Calculated properties

- interstitially incorporated O close to where the SiO2 film meets the 4H-SiC(11-20) substrate, 1.7 Å into the 4H-SiC from interface 2, bonded to 3 Si at charge +2, bonded to 1 C + 1 Si at charge -2: HISS (remark: one site in one model; includes a wider rearrangement of the stack; the defect moves or rebonds away from this site; the same calculation in HSE06 missed its lab check) effective correlation energy U (charge 0) 2.92 eV
- Al_Hf point defect close to the interface of amorphous HfO2 on amorphous Al2O3, 2.2 Å deep in the a-HfO2 layer measured from interface 2, bonded to 6 O: DFT-r2SCAN (remark: one site in one model; involves a charge at which the stack's own anions bond to each other; not converged with the cell's size; the same calculation in HSE06 missed its lab check) effective correlation energy U (charge 0) -0.07 eV